otherwise Cl-covered Si(001)-2×1, reaction SiH3Cl(g) → SiH3* + Cl* (dissociative adsorption) at the two atoms of one dimer (bare Si and bare Si), 2.36 nm² cell; r2SCAN+rVV10; change in the cell's outward dipole (at the transition state, from the surface before the step) 0.27 e Å; Hirshfeld charge of the reacting Cl atom (at the transition state) 0.05 e; change in the cell's outward dipole (with the products adsorbed, from the surface before the step) 0.06 e Å